Calculated properties

1. amorphous In-Zn oxide (In:Zn = 1:5), O atom (bonded to 3 Zn at 1.93 to 1.96 Å), defect-free, quenched sample 4: r2SCAN with semicore states (remark: such values missed their lab check; a learned potential made the glass; the sign means little, as η is near 1) quadrupole coupling C_Q of ¹⁷O 4.26 MHz
2. amorphous In-Ga-Zn oxide (In:Ga:Zn = 1:3:6), O atom (bonded to 1 Ga and 2 Zn; to 1 Ga and 3 Zn without the defect; 2.61 Å from the defect) at an O vacancy holding one H (charge +1; as H on metal; the missing O was bonded to 1 Ga and 3 Zn; nearest metals Zn at 1.8 Å, Zn at 1.8 Å, Zn at 2.7 Å, Zn at 2.9 Å and Ga at 2.9 Å): r2SCAN (remark: such values missed their lab check; a learned potential made the glass; includes a lasting rearrangement of the glass) quadrupole coupling C_Q of ¹⁷O 4.65 MHz, field-gradient asymmetry η 0.43
3. non-crystalline In–Ga–Zn oxide with [In]:[Ga]:[Zn] = 1:4:1, O atom (neighbours Ga at 1.84 Å (which has 4 O), Ga at 1.86 Å (4 O), Zn at 2.01 Å (4 O); 2.18 Å from the defect) at an O vacancy (charge +2; the missing O was bonded to 2 Ga and 1 Zn; nearest metals Ga at 2.0 Å, Ga at 2.3 Å, Ga at 2.6 Å, Zn at 2.7 Å and In at 3.4 Å): HSE06 on r2SCAN geometries (remark: such values missed their lab check; a learned potential made the glass; includes a lasting rearrangement of the glass) quadrupole coupling C_Q of ¹⁷O 3.95 MHz, field-gradient asymmetry η 0.30
4. amorphous gallium zinc oxide with an atomic Ga:Zn ratio of 1:2, O atom (bonded to 1 Ga and 3 Zn; to 2 Ga and 2 Zn without the defect; 2.85 Å from the defect) at an O vacancy (charge +2; the missing O was bonded to 3 Zn; nearest metals Zn at 2.1 Å, Zn at 2.7 Å, Zn at 2.7 Å, Ga at 3.2 Å and Zn at 3.3 Å): HSE06 on r2SCAN geometries (remark: such values missed their lab check; a learned potential made the glass; includes a lasting rearrangement of the glass) quadrupole coupling C_Q of ¹⁷O 2.25 MHz
5. amorphous gallium zinc oxide with an atomic Ga:Zn ratio of 1:1, O atom (bonded to 2 Ga and 1 Zn at 1.83 to 2.01 Å), defect-free, melt-quenched sample 4: LAK on r2SCAN geometries (remark: such values missed their lab check; a learned potential made the glass) quadrupole coupling C_Q of ¹⁷O 3.55 MHz
6. amorphous gallium zinc oxide with an atomic Ga:Zn ratio of 2:1, O atom (bonded to 2 Ga and 1 Zn; 3.43 Å from the defect) at an O vacancy (charge +2; the missing O was bonded to 2 Ga and 1 Zn; nearest metals Ga at 1.8 Å, Zn at 2.3 Å, Ga at 2.4 Å, Ga at 3.1 Å and Ga at 3.1 Å): HSE06 on r2SCAN geometries (remark: such values missed their lab check; a learned potential made the glass) quadrupole coupling C_Q of ¹⁷O 5.26 MHz
7. a-InGaZnO4 (cooling rate 3 K/ps), O atom (bonded to 3 In and 1 Ga; to 2 In and 1 Ga without the defect; 2.48 Å from the defect) at an O vacancy with one H 2.2 Å away (charge -1; as H on metal; the missing O was bonded to 2 Ga and 1 Zn; the metals nearest to the vacant site are Ga at 1.6 Å, Ga at 1.6 Å, Zn at 2.1 Å, Ga at 3.2 Å and Zn at 3.4 Å): HSE06 on r2SCAN geometries (remark: such values missed their lab check; a learned potential made the glass; metals trap two of the electrons, and in HSE06 such forms are almost never as stable as charge +1) quadrupole coupling C_Q of ¹⁷O 4.15 MHz
8. non-crystalline In–Ga–Zn oxide with [In]:[Ga]:[Zn] = 3:1:1, O atom (bonded to 3 In and 1 Zn; to 3 In without the defect; 3.66 Å from the defect) at interstitial H (charge -1; as H on metal; nearest metals In at 1.9 Å, In at 2.0 Å, Zn at 2.7 Å, Ga at 2.9 Å and In at 3.4 Å): r2SCAN (remark: such values missed their lab check; a learned potential made the glass; usually not the lowest form at this charge; the sign means little, as η is near 1) quadrupole coupling C_Q of ¹⁷O -4.08 MHz, field-gradient asymmetry η 0.96